When AlIn2N4Sc (Cmmm) (at 6 gigapascals) is calculated with HSE06, the theoretical lowest direct band-gap energy E_dir is 2.449 eV.

We ran HSE06 on Hg4MgS4Se (R3m) (-0.8% isotropic strain within the (0001) plane) and found that its theoretical energy band gap is 0.77 eV.